compound & symmetry & functional & remark & energy relative to the composition-weighted average of CuHg₂GaSe₄ and CuHg₂GaS₄ in their I4̄ forms [meV/atom] \\
\hline
CuHg₂GaSe₂S₂ & P1 & PBEsol+U & doubtful: it includes the strain energy of another functional's geometry & 2.713 \\